| Compound | Space group | Theory | μ_orb of Hf (spins ∥ c) [Bohr magnetons] | μ_orb of C (spins ∥ c) [Bohr magnetons] | Orbital moment μ_L of Co for spins parallel to the a axis [Bohr magnetons] | Orbital moment μ_L of C for spins parallel to the a axis [Bohr magnetons] |
|---|---|---|---|---|---|---|
| tetragonal hafnium cobalt ruthenium carbide HfCoRu2C | No. 123 | r²SCAN + SOC | -0.010 | 0.003 | 0.020 | -0.001 |